Computed values

When RuCp adsorbed on Al-terminated RuAl(100) precovered with 7.4 Al per nm² (in-plane cell area 1.07 nm²) is calculated with RPBE//rev-vdW-DF2 (remark: the same calculation in rev-vdW-DF2 missed its lab check on clean surfaces), the formation energy referenced to solid Ru and gas-phase CH₄ and H₂ is 4.64 eV and the E_ads − E_ads(clean surface), positive if weaker is -1.04 eV.

When interstitial O near the interface of amorphous HfO2 on amorphous InGaZn4O7 (0.1 Å into the amorphous HfO2 from interface 2, bonded to 1 O at charge +2, bonded to 2 Hf + 1 In at charge -2, Fermi level at the VBM of amorphous InGaZn4O7, against O2 molecules) is calculated with hybrid DFT (HSE06) (remark: one site in one model; not checked against measurements), the formation energy of the defect with charge q = +2 is -1.93 eV, the formation energy of the defect with charge q = +1 is -0.98 eV and the formation energy of the defect with charge q = 0 is 0.74 eV.

We ran hybrid DFT (HSE06) on interstitial H near the interface of amorphous HfO2 on amorphous Al2O3 (1.9 Å into the amorphous Al2O3 from interface 1, bonded to 1 O at charge +1, bonded to 2 Al at charge -1, Fermi level at the VBM of amorphous HfO2, against H2 molecules) (remark: one site in one model; not converged with the cell's size; not checked against measurements) and found that its formation energy of the defect with charge q = -1 is 4.34 eV.

When single O atom on the Rh(111) surface bearing 1.9 CH3C5H4 per nm² (in-plane cell area 1.57 nm²) is calculated with rev-vdW-DF2 (remark: this method missed its lab check on clean surfaces), the formation energy referenced to gas-phase H₂O and H₂ is 0.22 eV.

We ran HSE06 (relaxed in HSE06) on interstitial oxygen in amorphous InGaZnO₄ quenched at 3 K/ps (at a site where it rests at charge 0 as a peroxide ion, with O bonded to In at 2.19 Å, In at 2.22 Å, Zn at 2.26 Å, and O bonded to Ga at 2.10 Å, Zn at 2.11 Å, Fermi level at the conduction band minimum, against ½O2) (remark: a learned potential made the glass; not checked against measurements, and a related check on crystals missed; one site in one model) and found that its formation energy at charge -1 is -0.05 eV and its formation energy at charge -2 is -1.45 eV.

We ran hybrid DFT (HSE06) on interstitial O in amorphous Ga-Zn oxide (Ga:Zn = 1:1) (at a site where it rests at charge 0 as a peroxide ion, with O bonded to Ga at 1.92 Å, Ga at 1.93 Å, and O bonded to Zn at 2.04 Å, Zn at 2.13 Å, Fermi level at the conduction band minimum, against ½O2) (remark: a learned potential made the glass; not checked against measurements, and a related check on crystals missed; one site in one model; may include the glass's own relaxation; includes a lasting rearrangement of the glass) and found that its formation energy at charge -2 is -1.86 eV.

We ran HISS on an O vacancy near the interface of Al2O3 on In0.5Ga0.5As(110) (4.2 Å into the amorphous Al2O3 from interface 2, the lower (110) face of In0.5Ga0.5As against Al2O3, at a site bonded to 3 Al, Fermi level at the VBM of In0.5Ga0.5As, against O2 molecules) (remark: one site in one model; not checked against measurements) and found that its formation energy of the defect with charge q = +1 is 6.52 eV and its formation energy of the defect with charge q = 0 is 6.96 eV.

When adsorbed atomic H on Al/Ni-terminated, (110)-oriented NiAl predosed with I to a coverage of 7.5 × 10¹⁴ atoms/cm² (in-plane cell area 0.94 nm²) is calculated with optB88-vdW//rev-vdW-DF2 (remark: the same calculation in rev-vdW-DF2 missed its lab check on clean surfaces), the formation energy w.r.t. H₂ gas is 0.04 eV and the E_ads − E_ads(clean surface), positive if weaker is 0.29 eV.

When oxygen vacancy in amorphous In–Ti–O (In:Ti = 5:1) (mean of 3 O sites each with 4 In nearest neighbours, EF = E_CBM, ½O₂ reference) is calculated with hybrid DFT (HSE06) (remark: a learned potential made the glass; not checked against measurements; single trapped electrons weren't searched, and may be lower in hybrids), the formation energy at charge +2 is 2.61 eV.

We ran DFT (r2SCAN) on H interstitial near the amorphous HfO₂/amorphous SiO₂ interface (site in a-HfO₂ at 1.8 Å from interface no. 1, bound to 1 O in the +1 state and to 2 Hf in the -1 state, Fermi energy at the a-HfO₂ valence band edge, vs. H₂ molecules) (remark: one site in one model; the H stays a proton, with its electrons on the stack's own atoms; not converged with the cell's size; not checked against measurements) and found that its formation energy of the defect with charge q = 0 is 1.70 eV.

We ran r2SCAN+rVV10//rev-vdW-DF2 on SiH₂I* on Mo₃Si(110) (Si-terminated) with 8.9 Cl per nm² pre-adsorbed (in-plane cell area 1.35 nm²) (remark: the same calculation in rev-vdW-DF2 missed its lab check on clean surfaces; the layer rearranges into a higher form than its reference, and a lower one may exist) and found that its energy of formation from SiH₄(g), HI(g) and H₂(g) is -0.25 eV.

We ran optB88-vdW//rev-vdW-DF2 on the CCHCHCHC/CoAl(110) adsorption system (Al/Co-terminated, 13.2 Al/nm² preadsorbed) (in-plane cell area 0.91 nm²) (remark: the same calculation in rev-vdW-DF2 missed its lab check on clean surfaces) and found that its formation energy referenced to gas-phase CH₄ and H₂ is 5.71 eV and its E_ads − E_ads(clean surface), positive if weaker is 0.97 eV.